Compound	Space group	Method	Surface energy per unit area [J/m²]
(100) CoNi₁₂Ga₂Sb surface	P4/mmm, #123	DFT (r2SCAN)	2.19